First-principles data

Calculations on a free-standing (112) film of 8 cation layers cut from tetragonal (P42/nmc) Hf0.5Zr0.5O2 (indexed on a 3.6 × 3.6 × 5.2 Å cell, Hf and Zr in alternate planes, with 1 HF taken up on each face per 37 Å² cell) with r2SCAN+rVV10 (remark: not checked against measurements; it may have no barrier to the lower form; sensitive to the arrangement of H; only metastable) yield a cation interlayer relaxation Δd_1,2 vs. bulk (counted from the higher-E_vac surface) of -8.4 %, a cation interlayer relaxation Δd_2,3 vs. bulk (counted from the higher-E_vac surface) of 4.5 %, a cation interlayer relaxation Δd_3,4 vs. bulk (counted from the higher-E_vac surface) of 0.1 %, a cation interlayer relaxation Δd_4,5 vs. bulk (counted from the higher-E_vac surface) of -0.2 %, a cation interlayer relaxation Δd_5,6 vs. bulk (counted from the higher-E_vac surface) of 0.0 % and a cation interlayer relaxation Δd_6,7 vs. bulk (counted from the higher-E_vac surface) of 3.3 %.
Calculations on a free-standing (112) film of 8 cation layers cut from tetragonal (P42/nmc) HfO2 (indexed on a 3.6 × 3.6 × 5.2 Å cell, with 3 HF taken up on each face per 36 Å² cell) with r2SCAN+rVV10 (remark: not checked against measurements; it may have no barrier to the lower form; only metastable) yield a relative change in interlayer spacing from the bulk value for cation layers 1 and 2 (layer 1 at the surface, mean of the two faces) of -5.2 %, a relative change in interlayer spacing from the bulk value for cation layers 2 and 3 (layer 1 at the surface, mean of the two faces) of 6.3 %, a relative change in interlayer spacing from the bulk value for cation layers 3 and 4 (layer 1 at the surface, mean of the two faces) of -0.4 % and a relative change in interlayer spacing from the bulk value for cation layers 4 and 5 (layer 1 at the surface, mean of the two faces) of 2.1 %.
Calculations on a free-standing (110) slab of cubic (Fm-3m) ZrO₂ with 12 cation layers (bare, held to its symmetry) with r2SCAN+rVV10 (remark: this method missed its lab check; keeps its phase only while its symmetry is held) yield a relative change in interlayer spacing from the bulk value for cation layers 1 and 2 (layer 1 at the surface, mean of the two faces) of -23.4 %, a relative change in interlayer spacing from the bulk value for cation layers 2 and 3 (layer 1 at the surface, mean of the two faces) of 15.9 %, a relative change in interlayer spacing from the bulk value for cation layers 3 and 4 (layer 1 at the surface, mean of the two faces) of -8.0 %, a relative change in interlayer spacing from the bulk value for cation layers 4 and 5 (layer 1 at the surface, mean of the two faces) of 5.2 %, a relative change in interlayer spacing from the bulk value for cation layers 5 and 6 (layer 1 at the surface, mean of the two faces) of -3.3 % and a relative change in interlayer spacing from the bulk value for cation layers 6 and 7 (layer 1 at the surface, mean of the two faces) of 3.0 %.